InScN2 in P-4m2, +1.5% axial strain in the [001] direction by rSCAN → strain energy 0.662 meV atom⁻¹, axial stress under uniaxial loading (tensile positive) 1.205 GPa
Ag2MgSiSe4 in I-42m, -3% axial strain in the [001] direction by TM → strain energy 1.850 meV atom⁻¹, axial stress under uniaxial loading (tensile positive) -0.755 GPa
Pd, ε_biax = -1.6% in the (110) plane by PET-OMat-S (machine-learned potential) → strain energy 5.273 meV atom⁻¹, mean in-plane stress (negative in compression) -3.365 GPa
Ga2In2S5Se in C2, -1.5% axial strain in the [100] direction by r2SCAN meta-GGA → strain energy 1.273 meV atom⁻¹, axial stress under uniaxial loading (tensile positive) -1.334 GPa
B3N2P in Imm2, (100) in-plane biaxial strain of -1.5%, no out-of-plane cell relaxation by PET-MAD-S 1.6 (machine-learned potential) → strain energy 8.228 meV atom⁻¹, mean in-plane stress (negative in compression) -11.88 GPa
YTeBr in Pmmn, ε_biax = -1% in the (001) plane by r2SCAN+D3(BJ) → strain energy 2.015 meV atom⁻¹, mean in-plane stress (negative in compression) -0.944 GPa
ZnHg3STe3 in R3m, ε_biax = +2.4% in the (11-20) plane by GGA-PBEsol → strain energy 7.593 meV atom⁻¹, mean in-plane stress (negative in compression) 1.701 GPa
SnAgSb in F-43m, +2.25% [001] uniaxial strain, lateral dimensions fixed by HISS+SOC → strain energy 3.423 meV atom⁻¹, axial stress under uniaxial loading (tensile positive) 1.797 GPa